cubic Cr4AgHgSe8 (chromium silver mercury selenide) (F-43m), parallel spins by TM -> maximum local spin moment 2.953 μ_B